Calculated properties

MACE-MPA-0 (machine-learned potential) run on Nb4GaC2P (P-6m2) finished: lowest q = 0 optical phonon frequency ν_opt (minus sign if imaginary) = 90.00 cm-1
SevenNet-0 (machine-learned potential) run on Sr2RuCoO6 (C2/m, #12) finished: lowest q = 0 optical phonon frequency ν_opt (minus sign if imaginary) = 54.99 cm-1
DFT (r2SCAN) run on AgIn3As2S2 (P-4m2, #115) finished: lowest q = 0 optical phonon frequency ν_opt (minus sign if imaginary) = 31.38 cm-1
MACE-MPA-0 (machine-learned potential) run on MnFe3PdNi3 (Imm2, #44) finished: lowest q = 0 optical phonon frequency ν_opt (minus sign if imaginary) = 119.4 cm-1
PET-MAD-S 1.6 (machine-learned potential) run on Nb4GaC2 (R-3m) finished: lowest q = 0 optical phonon frequency ν_opt (minus sign if imaginary) = 57.40 cm-1
DFT (PBEsol) run on CdAuF5 (P-1, #2) finished: lowest q = 0 optical phonon frequency ν_opt (minus sign if imaginary) = 56.20 cm-1, mean clamped-ion dielectric constant = 2.777, static refractive index n(0) averaged over directions = 1.667
PET-MAD-S 1.6 (machine-learned potential) run on Li2Ge2Se3 (C2/m) finished: lowest q = 0 optical phonon frequency ν_opt (minus sign if imaginary) = -77.91 cm-1
MACE-MPA-0 (machine-learned potential) run on Fe3Co4Ga (P4/mmm) finished: lowest q = 0 optical phonon frequency ν_opt (minus sign if imaginary) = 141.9 cm-1
PET-OMat-S (machine-learned potential) run on TaWNb2Si4As4 (I4mm) finished: lowest q = 0 optical phonon frequency ν_opt (minus sign if imaginary) = 109.9 cm-1
DFT (LDA) run on Mg4Sc5Ni (P4/mmm, #123) finished: lowest q = 0 optical phonon frequency ν_opt (minus sign if imaginary) = 61.40 cm-1
DFT (PBEsol) run on Cd2Al2SiGeO8F2 (C2) finished: lowest q = 0 optical phonon frequency ν_opt (minus sign if imaginary) = 27.21 cm-1, mean clamped-ion dielectric constant = 3.500, static refractive index n(0) averaged over directions = 1.871
PET-OMat-S (machine-learned potential) run on Zr8Ru3Pd (P4/mmm, #123) finished: lowest q = 0 optical phonon frequency ν_opt (minus sign if imaginary) = 37.93 cm-1
PET-OMat-S (machine-learned potential) run on WAu7 (I4/mmm, #139) finished: lowest q = 0 optical phonon frequency ν_opt (minus sign if imaginary) = 43.07 cm-1
DFT (PBEsol) run on Nb2CSb MAX phase (P63/mmc, #194) finished: lowest q = 0 optical phonon frequency ν_opt (minus sign if imaginary) = 85.17 cm-1
PET-MAD-S 1.6 (machine-learned potential) run on LaIn3 (Pm-3m, #221) finished: lowest q = 0 optical phonon frequency ν_opt (minus sign if imaginary) = 63.45 cm-1
SevenNet-0 (machine-learned potential) run on Co2Fe5Ni5 (C2/m) finished: lowest q = 0 optical phonon frequency ν_opt (minus sign if imaginary) = 119.8 cm-1
GFN1-xTB (tight binding) run on SnSi7 (P-4m2, #115) finished: lowest q = 0 optical phonon frequency ν_opt (minus sign if imaginary) = 59.61 cm-1
MACE-MPA-0 (machine-learned potential) run on Ni3Cu2Ga (Cmmm) finished: lowest q = 0 optical phonon frequency ν_opt (minus sign if imaginary) = 122.8 cm-1
DFT (r2SCAN) run on Al4NP2As (Pm, #6) finished: lowest q = 0 optical phonon frequency ν_opt (minus sign if imaginary) = 94.22 cm-1
PET-OMat-S (machine-learned potential) run on NiAu5In4 (C2/m, #12) finished: lowest q = 0 optical phonon frequency ν_opt (minus sign if imaginary) = 32.80 cm-1
DFT (r2SCAN) run on Fe2CoGe (P4/mmm, #123) (remark: doubtful) finished: lowest q = 0 optical phonon frequency ν_opt (minus sign if imaginary) = 162.0 cm-1
MACE-MPA-0 (machine-learned potential) run on tungsten(VI) oxide (P6/mmm, #191) finished: lowest q = 0 optical phonon frequency ν_opt (minus sign if imaginary) = -124.5 cm-1
DFT (PBEsol) run on Li5NI2 (Immm, #71) finished: lowest q = 0 optical phonon frequency ν_opt (minus sign if imaginary) = 59.87 cm-1, mean clamped-ion dielectric constant = 4.375, static refractive index n(0) averaged over directions = 2.092
PET-OMAD-S (machine-learned potential) run on B2Al5P7 (R3m) finished: lowest q = 0 optical phonon frequency ν_opt (minus sign if imaginary) = 58.66 cm-1